Computed values

[r²SCAN+D3(BJ)] monoclinic Cd1 Mg2 Se4 Zn1 in No. 6, under uniaxial strain of +2% in the [100] direction, other dimensions fixed: E_strain = 2.943 meV/atom, uniaxial stress (tension positive) = 1.833 GPa